Calculated properties

[r2SCANh] indium orthotantalate (Pnc2, no. 30): total magnetic moment per atom = 0.00 μB per atom
[r2SCAN+rVV10] Ni5Be3Bi2 (P4/nmm, no. 129): total magnetic moment per atom = 0.00 μB per atom
[r²SCAN] NbRhPd2 (P4/mmm): total magnetic moment per atom = 0.00 μB per atom
[r²SCAN] Ba4Se3Cl2 (R-3m): total magnetic moment per atom = 0.00 μB per atom